| Crystal | Symmetry | Functional | Result |
|---|---|---|---|
| Cu2GaTe3 | Cc | r²SCAN+rVV10 | electrons per atom (filled shells, Cu 3d) 9.8; band centre from the Fermi level (filled shells, Cu 3d) -2.52 eV; electrons per atom (filled shells, Ga 4s) 1.2; band centre from the Fermi level (filled shells, Ga 4s) -7.12 eV; electrons per atom (filled shells, Ga 4p) 1.9; electrons per atom (filled shells, Te 5s) 1.7 |
| B3AsO6 | C2/c | r2SCAN meta-GGA | electrons per atom (filled shells, O 2p) 4.9; band centre from the valence band top (filled shells, O 2p) -3.71 eV |
| Ti6Pd5Pt | Immm | r2SCAN meta-GGA | mean Bader charge (Ti) 1.29 e; mean Bader charge (Pd) -1.21 e; mean Bader charge (Pt) -1.71 e |
| MgTiRhAl | F-43m | HSE06 hybrid DFT | computed band gap 1.10 eV |
| RbMnCrSe3 | P21/m | r²SCAN+rVV10 | mean electron effective mass 7.30 electron masses |
| Ti2TaPt | P42/mmc | r2SCAN meta-GGA | electrons per atom (filled shells, Ti 3d) 2.9; band centre from the Fermi level (filled shells, Ti 3d) -1.45 eV; electrons per atom (filled shells, Ta 5d) 4.1; band centre from the Fermi level (filled shells, Ta 5d) -2.25 eV; electrons per atom (filled shells, Pt 5d) 8.8; band centre from the Fermi level (filled shells, Pt 5d) -4.30 eV |
| ordered Hf0.5Ti0.5Si | Pmc21 | r2SCAN meta-GGA | colour CIELAB (L*) 74; colour CIELAB (a*) 2; colour CIELAB (b*) 3; colour CIELAB (C*) 4 |
| BaSrInGa | Amm2 | r2SCAN meta-GGA | electrons per atom (filled shells, Ga 4s) 1.5; band centre from the Fermi level (filled shells, Ga 4s) -5.64 eV; electrons per atom (filled shells, Ga 4p) 2.8; band centre from the Fermi level (filled shells, Ga 4p) -1.25 eV |
| Ag3P2O7 | Imma | r2SCAN meta-GGA | formation energy -1.50 eV per atom |
| Ga5P3Te3 | Pmm2 | r²SCAN+rVV10 | interband ε2 (3 eV) 9.8; interband ε2 (5 eV) 15 |
| MgPdTe | Pnma | r2SCAN meta-GGA | mean Bader charge (Mg) 1.63 e; mean Bader charge (Pd) -0.81 e; mean Bader charge (Te) -0.82 e |
| TlMgInBr6 | P312 | r²SCAN+rVV10 | electron density of states mass 1.6 m_e; effective density of conduction states at 300 K 5.1e+19 per cm³; distance to the next conduction band 1.78 eV; hole mass 0.85 m_e; hole density of states mass 1.4 m_e; effective density of valence states at 300 K 4.3e+19 per cm³ |